DFT results

We ran PET-OMat-S (machine-learned potential) on tetragonal MnNi5Pd2 [#139] and found that its lowest zone-center optical phonon frequency (negative if imaginary) is 122.6 cm⁻¹.
We ran PET-OMat-S (machine-learned potential) on monoclinic PbPd6SnZn4 [#12] and found that its lowest zone-center optical phonon frequency (negative if imaginary) is -33.73 cm⁻¹.